DFT results

1. Sr2P2Se6 (P2_1/c): the study of doping limits (r2SCAN+rVV10, against HSE06's band edges) n-type doping limit below the CBM 0.86 eV
2. antiperovskite Fe3RhN(111) (Pm-3m): DFT-r2SCAN surface energy per unit area 2.09 J/m2
3. Ag2HgSnSeS3 (Cm): DFT-HSE06 calculated bandgap energy 0.83 eV
4. Sc4SnN3 (P6_3/mmc): DFT-r2SCAN bulk modulus 151 GPa
5. CaNdMnTiO6 (Pc): HSE06, on the structure from r2SCAN+U, of the electrons alone, at long wavelengths birefringence magnitude 0.070, refraction index 2.237
6. BeGeAs2 (I-42d): optB86b-vdW net spin moment 0.00 μB per atom
7. Cu16Zn7CrSn8S32 (C2): DFT-r2SCAN (remark: the magnetic order is undecided) net spin moment 0.06 μB per atom
8. ordered Ga0.875Al0.125As (F-43m): DFT-r2SCAN bulk modulus 73 GPa
9. Nb6PtCu (Pm-3): DFT-PBEsol modulus of rigidity (G) 85 GPa, elastic modulus 225 GPa
10. Cu2CdSiTe3S (Cm): DFT-HSE06 calculated bandgap energy 1.31 eV
11. YCrO3 (Pnma), (100) surface: r2SCAN+U surface energy per unit area 1.77 J/m2
12. Zr2Co3Si5 (Ibam): DFT-r2SCAN formation energy from the elements -0.70 eV per atom
13. Zn2TaN3 (P31m): DFT-HSE06 net spin moment 0.00 μB per atom
14. SrBi2 (P21/m): r2SCAN+rVV10 volume per atom 33.8 Å^3/atom
15. Tl2MnGeTe4 (I-42m): DFT-HSE06 calculated bandgap energy 0.75 eV
16. MnSn2O6 (P4_2/mnm): r2SCAN+U crystallographic density Dx 6.43 g/cc, energy relative to competing phases 40 meV atom⁻¹
17. HfZr5N5 (C2/m), F_i: DFT-r2SCAN single-atom fluorine binding energy in the host 3.08 eV, ΔV_rel(F_i) 3.0 Å³, change in the cell's net magnetic moment due to a single fluorine interstitial 0.00 μB
18. Ti3GaH(211) (Pm-3m): DFT-r2SCAN surface energy per unit area 2.09 J/m2
19. Li4Tb3Sn4 (Immm): DFT-r2SCAN volume per atom 22.3 Å^3/atom
20. HfBeBi (P4/nmm), (001) surface: r2SCAN+rVV10 E_vac − EF 4.16 eV
21. orthorhombic Ba2SiO4 (Pnma), (001) surface: DFT-r2SCAN VBM depth below vacuum 3.94 eV
22. LiCuGa (P63/mmc): DFT-r2SCAN volume per atom 13.6 Å^3/atom
23. Nb5Si4 (P41212): DFT-r2SCAN elongation of the Wulff polyhedron 1.12, Wulff shape flatness 1, proportion of the equilibrium particle surface occupied by the dominant facet type 32.6 %, Wulff-shape surface energy Σγ_hkl A_hkl/ΣA_hkl 1.93 J/m2, energy of formation for a particle 5 nanometres in size -0.406 eV per atom, Wulff crystal sphericity 0.95
24. Zr2WO6 (C2/m): r2SCAN+U+rVV10 net spin moment 0.00 μB per atom